Calculated properties

CaCs₂Te₄Zn₂ in Ibam, orthorhombic / r2SCAN meta-GGA / formation energy from the elements: -1.10 eV/atom
Chevrel-phase Mo₆NaSe₈ / r2SCAN meta-GGA / formation energy from the elements: -0.71 eV/atom
PdS₆Ta₂ in C2/m, monoclinic / r²SCAN+rVV10 / formation energy from the elements: -0.98 eV/atom
Lu2MgOs in P4/mmm / DFT (PBEsol) / formation energy from the elements: -0.23 eV/atom
Li4Si7O16 in Fmm2 / r²SCAN+rVV10 / formation energy from the elements: -2.88 eV/atom
barium aluminosilicate (BaAl₂Si₂O₈) in P3̄, trigonal / r2SCAN meta-GGA / formation energy from the elements: -3.27 eV/atom; vs lab value: BaAl2Si2O8 (phase not stated): formation enthalpy -3.3661 eV/atom (298 K)
F₄O₄Sr₃W in I4̄2m, tetragonal / r2SCAN meta-GGA / formation energy from the elements: -3.53 eV/atom
CsGeLaTe₄ in P2₁, monoclinic / r2SCAN meta-GGA / formation energy from the elements: -1.08 eV/atom
NbPSe in Immm, orthorhombic / r²SCAN+rVV10 / formation energy from the elements: -0.86 eV/atom
La₂MgSi₂Te₂ in P3m1, trigonal / r2SCAN meta-GGA / formation energy from the elements: -1.08 eV/atom
Ag₂KP in P4/nmm, tetragonal / r²SCAN+rVV10 / formation energy from the elements: -0.27 eV/atom
Na2LiBiO4 in P2/c / r2SCAN meta-GGA / formation energy from the elements: -1.57 eV/atom